Calculated properties

tetragonal TiTa$_2$Nb$_3$ in P4/mmm, no. 123, +3% uniaxial strain along [110] | CHGNet 0.3.0 (machine-learned potential) (remark: without LO-TO splitting) | highest phonon wavenumber at q = 0 (without LO–TO splitting) 143 cm-1
Sb2SSeTe in P21/m, +2% biaxial strain in the (010) plane | MACE-MPA-0+D3(BJ) (machine-learned potential) (remark: without LO-TO splitting) | highest phonon wavenumber at q = 0 (without LO–TO splitting) 233 cm-1
MnRh2Al3 in P4/mmm, +3% biaxial strain in the (110) plane, other dimensions held | PBEsol (remark: without LO-TO splitting) | highest phonon wavenumber at q = 0 (without LO–TO splitting) 377 cm-1
trigonal ordered CuS$_{0.25}$Se$_{0.25}$Te$_{0.5}$ in P3m1, no. 156, +2% biaxial strain in the (10-10) plane | MACE-MPA-0 (machine-learned potential) (remark: without LO-TO splitting) | highest phonon wavenumber at q = 0 (without LO–TO splitting) 247 cm-1